First-principles data

monoclinic Ga$_{2}$MoO$_{6}$V (space group C2/c); r²SCAN+U (remark: without LO-TO splitting); highest phonon wavenumber at q = 0 (without LO–TO splitting) 803 cm^-1